Tb2S3 (Pnma): theory against experiment

### Density
| source | value | notes |
|---|---|---|
| HSE06+D3 | 6.63 g/cm³ | calculated |
| HSE06 | 6.35 g/cm³ | calculated |
| r2SCAN | 6.31 g/cm³ | calculated |
| lab | 6.35 g/cm³ | type A, calculated (X-ray) density |
| lab | 6.28 g/cm³ | orthorhombic |